r2SCAN meta-GGA predicts that Zn2Pd3O8 (C2/m) has a valence-band separation E_v1 − E_v2 of 0.11 eV.
r2SCAN+rVV10 predicts that C12H9Cl4N2O2 (P-1) has a valence-band separation E_v1 − E_v2 of 0.76 eV.
r2SCAN+rVV10 predicts that C16H11BrN2O3 (P-1) has a valence-band separation E_v1 − E_v2 of 0.14 eV.
r2SCAN meta-GGA gives K2MgBe2Se4 (C2/m) a valence-band separation E_v1 − E_v2 of 0.07 eV.
r2SCAN meta-GGA gives Cs2LiIn3F12 (R-3m) a valence-band separation E_v1 − E_v2 of 0.00 eV.
r2SCAN meta-GGA predicts that YTaCo2Sb2 (Pmn2_1) has a valence-band separation E_v1 − E_v2 of 0.00 eV.
r2SCAN+rVV10 predicts that K3La2AcTe6 (C2/m) has a valence-band separation E_v1 − E_v2 of 0.00 eV.
r2SCAN meta-GGA predicts that BaPb2Ti2O7 (R32) has a valence-band separation E_v1 − E_v2 of 0.71 eV.
r2SCAN+rVV10 gives MgAl2I8 (C2/m) a valence-band separation E_v1 − E_v2 of 0.03 eV.
r2SCAN meta-GGA predicts that BaCuGaF6 (C2) has a valence-band separation E_v1 − E_v2 of 0.39 eV.
r2SCAN+rVV10 predicts that Cs2AgScCl6 (Fm-3m) has a valence-band separation E_v1 − E_v2 of 0.00 eV.
r2SCAN+rVV10 gives AgOCN (P21/m) a valence-band separation E_v1 − E_v2 of 0.19 eV.
r2SCAN meta-GGA gives Cu2CdGeTeS3 (Cm) a valence-band separation E_v1 − E_v2 of 0.03 eV.
r2SCAN meta-GGA gives AgAl11O17 (Cmcm) a valence-band separation E_v1 − E_v2 of 0.00 eV.
r2SCAN+rVV10 predicts that CaMgAsI (R-3m) has a valence-band separation E_v1 − E_v2 of 0.00 eV.
r2SCAN+rVV10 predicts that C8H16Br4S4Sn (Cmcm) has a valence-band separation E_v1 − E_v2 of 0.00 eV.
r2SCAN+rVV10 predicts that CsHIBr (Pm) has a valence-band separation E_v1 − E_v2 of 0.01 eV.
r2SCAN+rVV10 predicts that Cs3Pb2Br7 (I4/mmm) has a valence-band separation E_v1 − E_v2 of 0.27 eV.
r2SCAN meta-GGA predicts that Rb3ErNb2O8 (P-3m1) has a valence-band separation E_v1 − E_v2 of 0.00 eV.
r2SCAN+rVV10 predicts that C17H15ClN2O5 (P-1) has a valence-band separation E_v1 − E_v2 of 0.18 eV.
r2SCAN meta-GGA predicts that NaCuHf2Se5 (Cmcm) has a valence-band separation E_v1 − E_v2 of 0.21 eV.
r2SCAN+rVV10 predicts that K2CeBr4F2 (C2/m) has a valence-band separation E_v1 − E_v2 of 0.31 eV.
r2SCAN+rVV10 gives C14H21N3OS (P-1) a valence-band separation E_v1 − E_v2 of 0.00 eV.
r2SCAN meta-GGA gives LiBaAlAs2 (C2/m) a valence-band separation E_v1 − E_v2 of 0.01 eV.